Computed values

Calculations on MgV2O6 (P2_1, #4) with r²SCAN yield a Vzz at the Mg nucleus of -1.50 ×10²¹ V/m², an electric field gradient asymmetry η at the magnesium nucleus of 0.98, a magnitude of the Mg quadrupole coupling constant of 7.20 MHz and a highest pure quadrupole resonance frequency of magnesium of 1.91 MHz. With r²SCAN, we obtain for K2Na3TlO4 (Pnnm, #58) a Vzz at the Tl nucleus of -13.1 ×10²¹ V/m² and an electric field gradient asymmetry η at the thallium nucleus of 0.98. With r²SCAN, we obtain for MoRu6Ga5 (Immm, #71) a Vzz at the Mo nucleus of -0.19 ×10²¹ V/m², an electric field gradient asymmetry η at the molybdenum nucleus of 0.71, a magnitude of the Mo quadrupole coupling constant of 0.101 MHz and a highest pure quadrupole resonance frequency of molybdenum of 0.028 MHz. With r²SCAN, we obtain for SrPdZnGe2 (I-4m2) a Vzz at the Sr nucleus of 0.55 ×10²¹ V/m², an electric field gradient asymmetry η at the strontium nucleus of 0.00, a magnitude of the Sr quadrupole coupling constant of 4.04 MHz, a highest pure quadrupole resonance frequency of strontium of 0.673 MHz, a Vzz at the Pd nucleus of 0.07 ×10²¹ V/m² and an electric field gradient asymmetry η at the palladium nucleus of 0.00. Calculations on FeTi6N4 (Cmcm, #63) with r²SCAN yield a Vzz at the Fe nucleus of 5.40 ×10²¹ V/m² and an electric field gradient asymmetry η at the iron nucleus of 0.83. With r²SCAN, we obtain for BaB2O4 (R3c, #161) a Vzz at the Ba nucleus of 4.60 ×10²¹ V/m², an electric field gradient asymmetry η at the barium nucleus of 0.85, a magnitude of the Ba quadrupole coupling constant of 26.3 MHz and a highest pure quadrupole resonance frequency of barium of 14.6 MHz. With r2SCAN+rVV10, we obtain for LaBiOS2 (P4/nmm) a Vzz at the La nucleus of 10.4 ×10²¹ V/m², an electric field gradient asymmetry η at the lanthanum nucleus of 0.00, a magnitude of the La quadrupole coupling constant of 51.6 MHz, a highest pure quadrupole resonance frequency of lanthanum of 11.1 MHz, a Vzz at the Bi nucleus of -60.9 ×10²¹ V/m² and an electric field gradient asymmetry η at the bismuth nucleus of 0.00. Calculations on C4H21NO6 (P21/m) with r2SCAN+rVV10 yield a Vzz at the N nucleus of -8.69 ×10²¹ V/m², an electric field gradient asymmetry η at the nitrogen nucleus of 0.30, a magnitude of the N quadrupole coupling constant of 4.29 MHz and a highest pure quadrupole resonance frequency of nitrogen of 3.54 MHz. With r²SCAN, we obtain for Mg6AgAl2 (P-62m, #189) a Vzz at the Ag nucleus of 2.73 ×10²¹ V/m², an electric field gradient asymmetry η at the silver nucleus of 0.00, a Vzz at the Al nucleus of 2.28 ×10²¹ V/m², an electric field gradient asymmetry η at the aluminum nucleus of 0.00, a magnitude of the Al quadrupole coupling constant of 8.07 MHz and a highest pure quadrupole resonance frequency of aluminum of 2.42 MHz. Calculations on SrGeOS (Pbcm) with r²SCAN yield a Vzz at the S nucleus of 9.50 ×10²¹ V/m², an electric field gradient asymmetry η at the sulfur nucleus of 0.14, a magnitude of the S quadrupole coupling constant of 15.9 MHz and a highest pure quadrupole resonance frequency of sulfur of 7.99 MHz. With r²SCAN, we obtain for SrPdZn2 (Cmcm) a Vzz at the Sr nucleus of 5.35 ×10²¹ V/m², an electric field gradient asymmetry η at the strontium nucleus of 0.90, a magnitude of the Sr quadrupole coupling constant of 39.4 MHz, a highest pure quadrupole resonance frequency of strontium of 6.12 MHz, a Vzz at the Pd nucleus of 7.00 ×10²¹ V/m² and an electric field gradient asymmetry η at the palladium nucleus of 0.42. With r2SCAN+rVV10, we obtain for Ba2GaBi5 (I4mm, #107) a Vzz at the Ba nucleus of -3.11 ×10²¹ V/m², an electric field gradient asymmetry η at the barium nucleus of 0.14, a magnitude of the Ba quadrupole coupling constant of 17.8 MHz, a highest pure quadrupole resonance frequency of barium of 8.92 MHz, a Vzz at the Ga nucleus of -0.71 ×10²¹ V/m² and an electric field gradient asymmetry η at the gallium nucleus of 0.00.